Simulation summary

Crystal  Symmetry  System  Functional  γ_surf [J m-2]
(0001)-oriented Co3Ga2Al2 surface  R-3m  6.4 Å thin film  r²SCAN  1.6